According to r2SCAN, Y3Mg3PdCuZn in P-6 has an imaginary part of the interband dielectric function at 3 eV of 7.3 and an imaginary part of the interband dielectric function at 5 eV of 6.5. According to r2SCAN+rVV10, NaPb<sub>2</sub>InCl<sub>6</sub> in #146 has an energy above the convex hull of 70 meV per atom, an E<sub>coh</sub> of 3.23 eV per atom, a theoretical density of 4.38 g/cm³ and a spin-orbit-corrected formation energy per atom of -1.377 eV per atom. At the r2SCAN level, ZnSbF<sub>5</sub> in #9 shows an effective hole mass 6° away from the [10−1] direction of 1.6 m0, an effective hole mass 3° away from the [101] direction of 5.2 m0 and a b-axis hole effective mass of 6.4 m0. According to r2SCAN, Rb<sub>3</sub>OsO<sub>5</sub> in #63 has a cohesive energy including spin-orbit coupling of 4.27 eV per atom.